DFT results

Calculations on a Si dangling bond (backed by three Si) with added Cl near the interface of nitrided SiO2 on Si(001) (at a depth of 1.4 Å in the Si from interface 1) with DFT-r2SCAN (remark: one site in one model; shallow levels aren't counted; a lower structure may be missing) yield a Fermi-level-independent charge state within the band gap of Si of 0.00 e. With HSE06 on r2SCAN geometries, we obtain for an O atom (bonded to 2 In and 1 Ga; 3.44 Å from the defect) at interstitial H (charge -1; as H on metal; nearest metals Ga at 1.6 Å, In at 2.1 Å, In at 2.7 Å, Zn at 3.3 Å and In at 3.4 Å) in amorphous InGaZnO₄ (remark: such values missed their lab check; a learned potential made the glass; usually not the lowest form at this charge) a ¹⁷O quadrupole coupling constant (C_Q) of 5.40 MHz. Calculations on the reaction Hf-O + H2 → Hf-H + H-O of one molecule with one Hf-O bond in a-HfSiO₄ (average of 3 typical bonds) with r2SCAN on r2SCAN+rVV10 geometries (remark: the same calculation in r2SCAN+rVV10 missed its lab check on reaction energies; a learned potential made the glass; the search is unsure in glasses with a metal; at some sites the attacked bond doesn't fully break) yield a ΔEr with respect to the isolated gas molecule and the empty glass host (exothermic if < 0) of 1.47 eV. With r2SCAN-D4/SMD//B3LYP-D4, we obtain for the aqueous cleavage of the Ge-Si bond of GeH(OH)2-SiH3 (a cluster model of SiGe) by HF (3 further explicit waters, etchant at 1 mol/L, associative path) (remark: this method missed its lab check) a free energy of the pre-reaction complex with respect to the isolated reactants at 25 °C of 11.8 kJ/mol, a G(first intermediate, adduct) − G(separated reactants) at 25 °C of 45.3 kJ/mol, a Gibbs energy at 25 °C of the second transition state, where the germanium–silicon bond breaks, referenced to infinitely separated reactants of 146.3 kJ/mol, a Gibbs free energy of the second intermediate (bond cleaved, new group on the central atom) relative to the separated reactants at 25 °C of 138.2 kJ/mol and a ΔG(separated reactants → product complex) at 25 °C of -15.4 kJ/mol. With scalar-relativistic r2SCAN, we obtain for an isolated neutral H–Lu atom pair (lowest electronic state found, interaction energy divided by the bare nuclear Coulomb repulsion) (remark: not checked against measurements) a screening function at an interatomic distance of 0.07 Å of 0.536, a screening function at an interatomic distance of 0.1 Å of 0.437, a screening function at an interatomic distance of 0.125 Å of 0.375, a screening function at an interatomic distance of 0.15 Å of 0.324, a screening function at an interatomic distance of 0.2 Å of 0.243 and a screening function at an interatomic distance of 0.25 Å of 0.183. Calculations on Li₂PtIn in F-43m, no. 216 ((110) single crystal, in-plane transport perpendicular to [1-10], fully diffuse surface scattering (p = 0)) with r2SCAN + a Boltzmann size-effect model (remark: not checked against measurements; its bulk resistivity comes from a calculation that missed its lab check) yield a thin-film resistivity at 295 K and 5 nm thickness of 18.1 uOhm cm, a thin-film resistivity at 295 K and 10 nm thickness of 13.7 uOhm cm and a thin-film resistivity at 295 K and 20 nm thickness of 11.2 uOhm cm. Calculations on the reaction O-H* + HfCp2Me2 → O-Hf(C5H5)Me2* + CpH (HfCp2Me2 = bis(cyclopentadienyl)dimethylhafnium) on amorphous SiO2 with 4.1 OH per nm² (1.45 nm² cell, gas at 10 Pa) with transition-state theory on r2SCAN+rVV10 (remark: this method missed its lab check on sticking probabilities; one patch of a glass that a learned potential made; the saddle may be that of another motion; the slab has a lower form; with estimated vibrations) yield a lg(A/s⁻¹) for the forward reaction of the adsorbed reactant, T = 250 °C of 12.4 and a log10 of the rate constant from the adsorbed state in s⁻¹ at 250 °C of -2.3. With HSE06 (partly with r2SCAN force constants) + T-matrix and Boltzmann transport, we obtain for P_Zn in wurtzite ZnO (+3 charge state, 1 × 10²⁰ defects per cm³, excluding scattering by free carriers, isotropic average) (remark: the same calculation in r2SCAN missed its lab check on dopants that give free carriers) a κ_lat at room temperature with the defects modeled as pure mass disorder of 50.7 W m⁻¹ K⁻¹. With transition-state theory on HSE06-D3(BJ)//r2SCAN+rVV10, we obtain for the reaction [C6H5S]* + HfCl4 → Cl* + [C6H5S]HfCl3 at a full inhibitor layer of benzenethiol (bound by PhSH + OH* → C6H5S* + H2O; 4.2 per nm²), less one molecule per cell, on amorphous HfO2 with 6.7 OH per nm² (1.19 nm² cell, gas at 10 Pa) (remark: not checked against measurements; in the adsorbed product the ligand only bridges to the surface; one patch of a glass that a learned potential made; with estimated vibrations) an Arrhenius-form activation energy for release of the gaseous product from the surface at 250 °C of 1.19 eV and a log10 k_des (k_des in s⁻¹) for the gaseous product at 250 °C of 8.6. Calculations on the reaction NMe2* → MeN=CH2* + H* (ligand's decomposition on a metal; following HNMe2 → NMe2* + H) on clean molybdenum (110) surface (cell cross-section 1.12 nm² parallel to the surface) with transition-state theory on r2SCAN+rVV10 yield a common logarithm of the reaction rate constant over the barrier (s⁻¹) at T = 100 °C of 6.6, a common logarithm of the reaction rate constant over the barrier (s⁻¹) at T = 200 °C of 7.9, a common logarithm of the reaction rate constant over the barrier (s⁻¹) at T = 300 °C of 8.8 and a common logarithm of the reaction rate constant over the barrier (s⁻¹) at T = 400 °C of 9.4. With RPBE//r2SCAN+rVV10, we obtain for the etch step (*Si)GeF3 + *Si-F → *Si + *Si + GeF4(g) (GeF4 leaving, with a neighbour's F; once the site has reacted with 2 F2; Ge in place of the reacting Si atom) on dimer-reconstructed Si(100)-(2×1) surface with each dimer atom capped by one F (simulation cell with a 1.18 nm² cross-section parallel to the surface) (remark: not checked against measurements) an energy of reaction to the adsorbed products, desorption energy not included of 1.26 eV. With r2SCAN molecular dynamics, we obtain for the recoil ejection of H from the surface of initially clean Cu(111) with 6.1 H atoms added per nm² (outward normal impulse on an outermost hydrogen atom bound to the surface via 3 copper neighbors, recoil energy 2.816 eV, one trajectory in a 0.66 nm² simulation cell at 0 K) a displacement of H along the outward surface normal after 2.39 fs of 0.54 angstrom, a displacement of H along the outward surface normal after 5.28 fs of 1.06 angstrom, a displacement of H along the outward surface normal after 9.55 fs of 1.58 angstrom and a displacement of H along the outward surface normal after 14.9 fs of 2.01 angstrom.